Simulation summary

initially bare W(110), then modified (added F: 3.5 per nm²), recoil ejection of WF from the surface, kick along the outward normal to the group WF as a whole with ligands that it shared with its neighbours, which has 10 W-W and 1 F-W bonds to the surface and whose W lies 1.57 Å below the highest atom, 0.85 nm² cell at 0 K, one trajectory after a recoil of 11.69 eV by r2SCAN molecular dynamics -> WF restoring force (t = 177.03 fs) 1.07 eV/Å, WF restoring force (t = 239.14 fs) 0.46 eV/Å